Calculated properties

We ran HSE06+D3(BJ) on Ag substituting for Sn in 4H-SnS2 (P63mc) (1 in 8) and found that its calculated gap between filled and empty levels is 0.000 eV.

When triclinic Ga5In2P3Sb4 (P1, No. 1) is calculated with HSE, the calculated gap between filled and empty levels is 0.181 eV.

When Ru_Li in ferroelectric NbLiO3 (25% Ru-doped) is calculated with HSE, the calculated gap between filled and empty levels is 0.000 eV.

We ran HSE on neutral V_Ga (site 3 of 7) in triclinic Ga7NP2As4 (P1, No. 1) (28-atom host supercell) and found that its calculated gap between filled and empty levels is 0.000 eV.

When Zn substituting for In (site 2 of 5) in In5AlAs4Sb2 (P3m1) (1 in 15) is calculated with DFT-LDA, the calculated gap between filled and empty levels is 0.000 eV.

We ran HSE on neutral Mn_Ag (4-fold site) in triclinic MnAg2Cl5 (P1, No. 1) (32-atom host supercell) and found that its calculated gap between filled and empty levels is 1.197 eV, its net spin moment of the cell is 22 μB and its largest spin moment on one atom is 4.527 μB.

We ran DFT-LDA on a neutral S vacancy (site 2 of 3) in WMo3S3Te5 (Pm) (24-atom cell) and found that its calculated gap between filled and empty levels is 0.188 eV.

When Si_N in monoclinic H6NC2OCl (P2_1/m, No. 11) (on 1 of 4 sublattice sites) is calculated with DD-r2SCANH, the calculated gap between filled and empty levels is 4.921 eV, the net spin moment of the cell is 1 μB and the largest spin moment on one atom is 0.268 μB.

We ran HSE on neutral V_Si (site 1 of 5) in tetragonal ordered Sn0.25Si0.75 (P-4m2, No. 115) (24-atom host supercell) and found that its calculated gap between filled and empty levels is 0.000 eV.

When Sb_Mg in orthorhombic VMgO3 (Cmcm, No. 63) (25% Sb-doped) is calculated with HSE12, the calculated gap between filled and empty levels is 3.551 eV, the net spin moment of the cell is 5 μB and the largest spin moment on one atom is 1.805 μB.

When a neutral Mg vacancy in MgFeAlO4 (Imma) (28-atom cell) is calculated with LC-ωPBE, the calculated gap between filled and empty levels is 6.444 eV, the net spin moment of the cell is 0.000 μB and the largest spin moment on one atom is 4.161 μB.

When As substituting for O (site 3 of 4) in Bi2GeO5 (Cm) (1 in 20) is calculated with HSE, the calculated gap between filled and empty levels is 1.018 eV, the net spin moment of the cell is 1 μB and the largest spin moment on one atom is 0.387 μB.

We ran N12 on neutral V_As (next to 2 Ga and 2 In) in orthorhombic Ga3In3P4As2 (Pmm2, No. 25) (24-atom host supercell) and found that its calculated gap between filled and empty levels is 0.000 eV.

When KNiIrCl6 (P312) is calculated with HLE16, the calculated gap between filled and empty levels is 0.911 eV.

When neutral Li_i in trigonal MnTi2Ba3O9 (P-3m1, No. 164) (45-atom host supercell) is calculated with DD-RSH-CAM, the calculated gap between filled and empty levels is 3.518 eV, the net spin moment of the cell is 10 μB and the largest spin moment on one atom is 3.562 μB.

When a neutral Si vacancy (next to 4 Sn) in Sn5Ge4Si3 (Pm) (24-atom cell) is calculated with r2SCAN+rVV10+SOC, the calculated gap between filled and empty levels is 0.000 eV.